Computed values

compound	symmetry	case	method	result
Hf4N3	R3m, rhombohedral	neutral V_N	DFT (r2SCAN)	M_tot(with vacancy) − M_tot(pristine) -5.46 Bohr magnetons
BaRhBi2	Cmcm	-	r2SCAN+rVV10	volume per atom 29.6 Å³/atom